## Fm-3m RbBr(100) on Fd-3m Si(111), fit 2
r2SCAN+rVV10 with HSE06 band edges results
hole barrier from RbBr into Si: -3.14 eV
electron barrier from Si into RbBr: 1.11 eV

## trigonal SrMg2As2(10-11)/cubic InP(110) stack
r2SCAN+rVV10 with HSE06 band edges results
hole barrier from SrMg2As2 into InP: 0.285 eV
electron barrier from InP into SrMg2As2: 0.762 eV

## P43212 ZnP2(001) on Fd-3m Si(100), fit 3
r2SCAN+rVV10 with HSE06 band edges results
hole barrier from ZnP2 into Si: -0.676 eV
electron barrier from Si into ZnP2: 0.333 eV

## R-3m RbNdSe2(10-14) on P4mm BaTiO3(100), fit 2
r2SCAN+rVV10 with HSE06 band edges results
remark: 4f levels left out
hole barrier from RbNdSe2 into BaTiO3: 2.29 eV
electron barrier from BaTiO3 into RbNdSe2: 1.51 eV

## cubic CsCl(110)/tetragonal CuGaSe2(110) stack
r2SCAN+rVV10 with HSE06 band edges results
hole barrier from CsCl into CuGaSe2: -3.85 eV
electron barrier from CuGaSe2 into CsCl: 1.37 eV

## cubic Li2AgSb(110)/tetragonal SnO2(110) stack, lattice match 3
r2SCAN+rVV10 with HSE06 band edges results
hole barrier from Li2AgSb into SnO2: 3.88 eV
electron barrier from SnO2 into Li2AgSb: 1.69 eV

## monoclinic Y2MoO6(100)/monoclinic ZrSe3(001) stack
r2SCAN+rVV10 with HSE06 band edges results
hole barrier from Y2MoO6 into ZrSe3: -1.09 eV
electron barrier from ZrSe3 into Y2MoO6: 1.29 eV

## rhombohedral RbNdSe2(10-14)/cubic AlP(110) stack
r2SCAN+rVV10 with HSE06 band edges results
remark: 4f levels left out
hole barrier from RbNdSe2 into AlP: 0.198 eV
electron barrier from AlP into RbNdSe2: 0.442 eV

## hexagonal Sc2O2S(0001)/cuprite Cu2O(111) stack
r2SCAN+rVV10 with HSE06 band edges results
hole barrier from Sc2O2S into Cu2O: -0.791 eV
electron barrier from Cu2O into Sc2O2S: 0.500 eV

## monoclinic Cu2GeS3(010)/orthorhombic CaTiO3(100) stack
r2SCAN+rVV10 with HSE06 band edges results
hole barrier from Cu2GeS3 into CaTiO3: 3.27 eV
electron barrier from CaTiO3 into Cu2GeS3: 0.572 eV

## R-3m GeSb2Te4(0001) on P-3m1 MgCl2(0001)
r2SCAN+rVV10 with HSE06 band edges results
hole barrier from GeSb2Te4 into MgCl2: 4.46 eV
electron barrier from MgCl2 into GeSb2Te4: -2.31 eV

## Cmcm Sr2Ta2O7(010) on I4/mmm Ba2SnO4(001), fit 2
r2SCAN+rVV10 with HSE06 band edges results
hole barrier from Sr2Ta2O7 into Ba2SnO4: -1.63 eV
electron barrier from Ba2SnO4 into Sr2Ta2O7: -1.69 eV

## trigonal SrZn2P2(0001)/rhombohedral KPrS2(0001) stack
r2SCAN+rVV10 with HSE06 band edges results
remark: 4f levels left out
hole barrier from SrZn2P2 into KPrS2: -0.379 eV
electron barrier from KPrS2 into SrZn2P2: -2.01 eV

## zinc-blende ZnTe(110)/cubic BaF2(110) stack
r2SCAN+rVV10 with HSE06 band edges results
hole barrier from ZnTe into BaF2: 4.65 eV
electron barrier from BaF2 into ZnTe: -2.15 eV

## P4/nmm SrHBr(001) on F-43m InP(100)
r2SCAN+rVV10 with HSE06 band edges results
hole barrier from SrHBr into InP: -2.08 eV
electron barrier from InP into SrHBr: 1.32 eV

## trigonal MgBr2(0001)/hexagonal BN(0001) stack
r2SCAN+rVV10 with HSE06 band edges results
hole barrier from MgBr2 into BN: -1.14 eV
electron barrier from BN into MgBr2: -1.20 eV